Mn2Fe3Pd in C2/m, (010) slab, 3.5 Å thick; PBEsol; mean distance to the nearest neighbour: 2.450 Å; distance between the film's outermost nuclei: 2.074 Å; shortest distance between two atoms: 2.382 Å